Simulation summary

Crystal	Space group	Case	Functional	Result
Sr3Nb4O12 (strontium niobium oxide)	No. 204	-	HSE06	N(E) within ~0.4 eV of E_F 0.147 states/eV per atom
L12 ZrAl3	No. 221	Hf dopant on a Zr site, substituted fraction x = 1/8	PBEsol	N(E) within ~0.4 eV of E_F 0.428 states/eV per atom
La2Rh3Au intermetallic	No. 166	Cu dopant on a Rh site, substituted fraction x = 1/12	HSE06	N(E) within ~0.4 eV of E_F 0.518 states/eV per atom
G-phase MnAl12	-	Ta dopant on a Mn site, substituted fraction x = 1/4	r2SCAN-L	N(E) within ~0.4 eV of E_F 0.338 states/eV per atom
Al4Hf2ZrC6	R3m	Pb substituting for Al (site 3 of 4), 1 in 16	PBEsol	N(E) within ~0.4 eV of E_F 0.132 states/eV per atom
IrNi7	Fm-3m	In substituting for Ir, 1 in 4	SOGGA	N(E) within ~0.4 eV of E_F 1.499 states/eV per atom; spin polarisation of the electronic states near the Fermi level -48.36 %; largest single-site spin moment (m_max) 0.811 Bohr magnetons
Sc5S7	C2/m	neutral S vacancy (site 2 of 4), 36-atom cell	PBEsol	N(E) within ~0.4 eV of E_F 0.332 states/eV per atom
YCo2P2	P-3m1	neutral P vacancy, 30-atom cell	HISS	N(E) within ~0.4 eV of E_F 0.411 states/eV per atom